Computed values

According to DFT (r2SCAN), Cl at the S position (Cl$_\text{S}$) in CdZn$_2$STe$_2$ (space group P3m1) (sublattice concentration 1/9) has a computed max. energy gap near E$_F$ of 1.089 eV and a computed ε(lowest unoccupied) − ε(highest occupied) of 0.000 eV.

According to r2SCAN+D3(BJ), CuAgBrCl$_3$ (space group P1) has a ΔH$_f$ of -0.58 eV per atom.